DFT results

With r2SCAN+rVV10, we obtain for Au5Ge2As3 in P-1 an energy above competing phases of 23 meV/atom, a cohesive energy of 3.68 eV/atom and a states at Fermi level of 0.20 per eV per atom.
With r²SCAN, we obtain for AlIr4Fe2Mg in P4/mmm an energy above competing phases of -2 meV/atom and a states at Fermi level of 0.15 per eV per atom.
With r2SCAN+U, we obtain for V2Fe3O8 in Cmc21 an energy above competing phases of 41 meV/atom.
With r2SCAN+U, we obtain for Mn5SiO12 in Cmmm an energy above competing phases of 28 meV/atom.
Calculations on Sn3AlInN4 in P3m1 with r2SCAN+rVV10 yield an energy above competing phases of 82 meV/atom and a states at Fermi level of 0.20 per eV per atom.
With r2SCAN+U, we obtain for V2K3O6 in I4/mmm an energy above competing phases of 157 meV/atom.
With r²SCAN, we obtain for LaFe4Al8 in P1 an energy above competing phases of 22 meV/atom, a cohesive energy of 4.26 eV/atom and a states at Fermi level of 0.47 per eV per atom.
With r2SCAN+rVV10, we obtain for RhGa2CuS5 in P1 an energy above competing phases of -6 meV/atom.
Calculations on Mo3LaBa3O12 in P-1 with r2SCAN+U yield an energy above competing phases of 26 meV/atom.
Calculations on RhOSe in Iba2 with r2SCAN+rVV10 yield an energy above competing phases of 88 meV/atom.
With r²SCAN, we obtain for Al2ZnB2ON4 in P21 an energy above competing phases of 56 meV/atom.
Calculations on FeScAlCrTe6 in Cm with r2SCAN+rVV10 yield an energy above competing phases of 62 meV/atom and a cohesive energy of 3.74 eV/atom.
With r2SCAN+rVV10, we obtain for Cs12GaGe4NbS18 in Cm an energy above competing phases of 39 meV/atom.
With r2SCAN+U, we obtain for PdCu3O4 in Fmmm an energy above competing phases of 8 meV/atom.
With r2SCAN+rVV10, we obtain for Sc4Se5 in P-1 an energy above competing phases of -3 meV/atom, a cohesive energy of 5.35 eV/atom and a states at Fermi level of 0.36 per eV per atom.
Calculations on V2RuO6 in P-1 with r2SCAN+U yield an energy above competing phases of 7 meV/atom and a states at Fermi level of 0.18 per eV per atom.